First-principles data

| compound | system | functional | remark | initial-state O 1s binding-energy shift (relative to its element's mean in the defect-free film) [eV] | initial-state O 1s binding-energy shift (relative to the same atom without the defect) [eV] |
|---|---|---|---|---|---|
| InGaZnO4 in the amorphous state | O atom (of a hydroxyl; neighbours Zn at 2.08 Å (which has 4 O), In at 2.22 Å (6 O), Zn at 2.26 Å (5 O); H at 0.969 Å; 0.97 Å from the defect) at interstitial H (charge -1; as a hydroxyl; nearest metals Zn at 2.4 Å, Zn at 2.5 Å, In at 2.6 Å, Zn at 3.0 Å and Ga at 3.4 Å) | r2SCAN meta-GGA | not checked against measurements; a learned potential made the glass; metals trap two of the electrons, and in HSE06 such forms are almost never as stable as charge +1; without the cell's charged background, about 0.2 eV higher per unit of positive charge; with the core hole its sign may differ | 0.43 | 0.18 |